Calculated properties

Compound, Space group, Theory, Average QTAIM atomic volume of Ca [Å^3], Average QTAIM atomic volume of Pt [Å^3], Average QTAIM atomic volume of Ga [Å^3], Average QTAIM atomic volume of Ge [Å^3]
Ca₂Pt₄GaGe₃, "P4̄m2, #115", r2SCAN meta-GGA, 13.4, 24.2, 14.1, 16.2